Q: What does r²SCAN give for CrInCs2I3Cl3 (space group #42) (remark: doubtful: the cell and its end members may not have kept one structure)?
A: The formation energy referenced to the Fm-3m phases of Cs2InCrCl6 and Cs2InCrI6 is 21.81 meV atom⁻¹.